Calculated properties

r²SCAN+rVV10 run on CoB(110)/BaSnO3(100) junction finished: shortest distance across = 1.39 Å, interface dipole = 1.26 eV
r²SCAN+rVV10 run on C2/m CuAl(10-1) on Fm-3m CaS(100), fit 2 finished: shortest distance across = 2.31 Å, interface dipole = 1.87 eV
r²SCAN+rVV10 run on LaPd3(110)/BAs(110) junction finished: shortest distance across = 2.15 Å, interface dipole = -0.849 eV
r²SCAN+rVV10 run on YNi2(100)/AlGaN2(010) [wurtzite (10-10)] junction finished: shortest distance across = 2.22 Å, interface dipole = -1.24 eV
r²SCAN+rVV10 run on I4/mcm Zr2Si(001) on P21/c ZrO2(11-1) finished: shortest distance across = 2.02 Å, interface dipole = 0.492 eV
r²SCAN+rVV10 run on TiAl(001)/CdF2(111) junction finished: shortest distance across = 1.99 Å, interface dipole = -0.136 eV
r²SCAN+rVV10 run on Fm-3m Pt(100) on Pm-3m ScF3(100) finished: shortest distance across = 2.23 Å, interface dipole = 0.0419 eV
r²SCAN+rVV10 run on Nb2Se(100)/AlN(10-10) junction finished: shortest distance across = 2.19 Å, interface dipole = -0.123 eV
r²SCAN+rVV10 run on tetragonal BaTiO3(100)/AlSb(100) junction finished: shortest distance across = 1.82 Å
r²SCAN+rVV10 run on Bi(0001)/LuTaO4(010) junction finished: shortest distance across = 3.20 Å, interface dipole = -0.181 eV
r²SCAN+rVV10 run on LaZn(111)/tetragonal GeO2(101) junction finished: shortest distance across = 2.17 Å, interface dipole = -2.24 eV
r²SCAN+rVV10 run on GaP(110)/BiAlO3(11-20) junction finished: shortest distance across = 1.87 Å